DFT results

| crystal | system | theory | remark | result |
|---|---|---|---|---|
| low-density amorphous structure of InGaZnO4 at 5.24 grams per cubic centimetre | O atom (bonded to 1 In and 3 Zn at 1.92 to 2.17 Å), defect-free, quenched sample 5 | r2SCAN | such values missed their lab check; a learned potential made the glass | ¹⁷O C_Q -2.18 MHz; asymmetry parameter of the nuclear quadrupole interaction 0.53 |
| amorphous phase of In-Ga-Zn-O with 1:3:2 cation stoichiometry | O atom (bonded to 2 Ga and 1 Zn; 3.38 Å from the defect) at an O vacancy (charge +2; the missing O was bonded to 1 In, 1 Ga and 1 Zn; nearest metals Zn at 2.4 Å, In at 2.5 Å, Ga at 2.8 Å, Zn at 3.1 Å and Zn at 3.3 Å) | HSE06 on r2SCAN geometries | such values missed their lab check; a learned potential made the glass | ¹⁷O C_Q 4.11 MHz |
| amorphous In-Ga-Zn oxide (In:Ga:Zn = 2:1:1) | O atom (bonded to 2 In and 1 Ga; 3.29 Å from the defect) at an O vacancy holding one H (charge -1; as H on metal; the missing O was bonded to 3 In and 1 Ga; nearest metals In at 1.8 Å, In at 2.4 Å, Ga at 2.6 Å, In at 3.5 Å and In at 3.6 Å) | r2SCAN | such values missed their lab check; a learned potential made the glass; it may ionize in a larger cell; metals trap two of the electrons, and in HSE06 such forms are almost never as stable as charge +1; includes a lasting rearrangement of the glass | ¹⁷O C_Q 4.51 MHz; asymmetry parameter of the nuclear quadrupole interaction 0.35 |
| amorphous In-Ga-Zn oxide (In:Ga:Zn = 3:2:1) | O atom (bonded to 3 In; to 4 In without the defect; 3.74 Å from the defect) at an O vacancy holding one H (charge -1; as H on metal; the missing O was bonded to 2 In and 2 Ga; nearest metals Ga at 2.0 Å, In at 2.1 Å, In at 2.2 Å, Ga at 2.2 Å and In at 3.5 Å) | LAK on r2SCAN geometries | such values missed their lab check; a learned potential made the glass; metals trap two of the electrons, and in HSE06 such forms are almost never as stable as charge +1 | ¹⁷O C_Q 4.27 MHz |
| amorphous phase of In-Ga-Zn-O with 4:2:3 cation stoichiometry | O atom (bonded to 1 In, 1 Ga and 1 Zn; 1.67 Å from the defect) at interstitial H (charge -1; as a hydroxyl; nearest metals Ga at 2.4 Å, Zn at 2.6 Å, Zn at 2.8 Å, In at 2.9 Å and Ga at 3.0 Å) | LAK on r2SCAN geometries | such values missed their lab check; a learned potential made the glass; metals trap two of the electrons, and in HSE06 such forms are almost never as stable as charge +1 | ¹⁷O C_Q 3.94 MHz |
| amorphous oxide of In and Zn in the atomic ratio 1:1 | O atom (bonded to 2 In and 2 Zn at 1.97 to 2.09 Å), defect-free, quenched sample 2 | HSE06 on r2SCAN geometries | such values missed their lab check; a learned potential made the glass | ¹⁷O C_Q -1.31 MHz |
| amorphous phase of In-Ga-Zn-O with 1:1:4 cation stoichiometry | O atom (bonded to 1 Ga and 2 Zn; 3.26 Å from the defect) at an O vacancy holding two H (charge +2; as one H on metal and a hydroxyl; the missing O was bonded to 1 In and 3 Zn; nearest metals Zn at 1.9 Å, Zn at 2.0 Å, Zn at 2.4 Å, In at 2.6 Å and Ga at 3.1 Å) | LAK on r2SCAN geometries | such values missed their lab check; a learned potential made the glass | ¹⁷O C_Q 4.32 MHz |
| amorphous In-Ga oxide (In:Ga = 1:1) | O atom (bonded to 1 In and 2 Ga; 3.96 Å from the defect) at an O vacancy holding one H (charge -1; as H on metal; the missing O was bonded to 4 In; nearest metals In at 2.1 Å, In at 2.3 Å, In at 2.3 Å, In at 2.6 Å and Ga at 3.1 Å) | r2SCAN | such values missed their lab check; a learned potential made the glass; it may ionize in a larger cell; metals trap two of the electrons, and in HSE06 such forms are almost never as stable as charge +1 | ¹⁷O C_Q 6.11 MHz; asymmetry parameter of the nuclear quadrupole interaction 0.58 |
| amorphous phase of In-Ga-Zn-O with 1:3:6 cation stoichiometry | O atom (bonded to 1 Ga and 3 Zn; to 1 Ga and 2 Zn without the defect; 3.56 Å from the defect) at an O vacancy holding two H (charge 0; as two H on metals; the missing O was bonded to 1 Ga and 3 Zn; nearest metals Zn at 2.0 Å, Zn at 2.1 Å, Ga at 2.6 Å, Zn at 2.8 Å and Zn at 3.3 Å) | HSE06 on r2SCAN geometries | such values missed their lab check; a learned potential made the glass | ¹⁷O C_Q 3.65 MHz |
| amorphous phase of In-Ga-Zn-O with 4:1:1 cation stoichiometry | O atom (bonded to 3 In and 1 Ga; 3.09 Å from the defect) at an O vacancy holding one H (charge +1; as H on metal; the missing O was bonded to 2 In, 1 Ga and 1 Zn; nearest metals Ga at 2.0 Å, Zn at 2.2 Å, In at 2.4 Å, In at 2.6 Å and In at 2.8 Å) | r2SCAN | such values missed their lab check; a learned potential made the glass | ¹⁷O C_Q 3.19 MHz; asymmetry parameter of the nuclear quadrupole interaction 0.75 |
| amorphous phase of In-Ga-Zn-O with 2:1:2 cation stoichiometry | O atom (bonded to 1 In, 1 Ga and 1 Zn; 3.13 Å from the defect) at interstitial H (charge -1; as H on metal; nearest metals Zn at 1.8 Å, In at 1.9 Å, Zn at 2.4 Å, In at 3.3 Å and Zn at 3.4 Å) | r2SCAN | such values missed their lab check; a learned potential made the glass; usually not the lowest form at this charge | ¹⁷O C_Q 4.30 MHz; asymmetry parameter of the nuclear quadrupole interaction 0.51 |
| amorphous In-Ga-Zn oxide (In:Ga:Zn = 3:1:2) | O atom (bonded to 2 In and 2 Zn; 3.99 Å from the defect) at interstitial H (charge +1; as a hydroxyl; nearest metals In at 2.6 Å, In at 2.7 Å, In at 2.7 Å, Zn at 2.9 Å and Ga at 3.0 Å) | LAK on r2SCAN geometries | such values missed their lab check; a learned potential made the glass; the structure isn't a minimum in HSE06 | ¹⁷O C_Q -2.10 MHz |